Simulation summary

1. NiAl<sub>3</sub> [Pmmm]: r2SCAN atomic volume 13.7 A^3/atom
2. Cd<sub>2</sub>GeSe<sub>4</sub> [I-42m]: HSE06 atomic volume 29.1 A^3/atom
3. InAlS<sub>2</sub> [Cm]: PBEsol atomic volume 23.4 A^3/atom
4. La<sub>2</sub>FeO<sub>4</sub> [Fmmm]: r2SCAN atomic volume 13.6 A^3/atom